Cs2PbSnTe4 (I-42m)
functional: HSE
calculated VBM–CBM gap: 1.08 eV